First-principles data

At the r2SCAN+rVV10 level, Sr3Zn2As4 (C2/m) shows an interband contribution to ε_2 at 3 eV of 12 and an interband contribution to ε_2 at 5 eV of 9.8.
At the DFT (r2SCAN) level, Tb4Zn5Ge6 (Cmc21, No. 36) shows a ⟨q_Bader⟩(Tb) of 1.54 e, a ⟨q_Bader⟩(Zn) of 0.04 e and a ⟨q_Bader⟩(Ge) of -1.06 e.
According to hybrid DFT (HSE06), RbSrVS4 (P21/m) has a computed E_g^dir of 2.46 eV and a computed E_g (with SOC) of 2.42 eV.
According to DFT (r2SCAN), AgPdO(PO4) (P-1, No. 2) has an energy separation to the next valence band of the same spin of 0.01 eV.
According to DFT (r2SCAN), CaAu6Zn (P4/mmm, No. 123) has a perceptual lightness L* of 84, a CIELAB a* (+ red, − green) of 1, a CIE 1976 b* coordinate of 12 and a CIE 1976 a,b chroma of 12.
At the DFT (r2SCAN) level, Ta2NbRh9 (P4/mmm, No. 123) shows a mean atomic volume of 14 Å³ per atom.
According to r2SCAN shifted to the HSE06 gap, PmAg2PuO6 (R-3) has a refractive index at 589 nm (E ⊥ c) of 2.90 and a refractive index n in the crystallographic c direction at λ = 589 nm of 2.79.
According to DFT (r2SCAN), Sc4Mg5Ag (P4/mmm, No. 123) has a ⟨q_Bader⟩(Sc) of 0.87 e, a ⟨q_Bader⟩(Mg) of -0.26 e and a ⟨q_Bader⟩(Ag) of -2.15 e.